First-principles data

HSE06 predicts that PbSn2ZnTe4 (space group C2/m) has a density of states within about 0.2 eV of the Fermi energy of 0.053 states/eV per atom.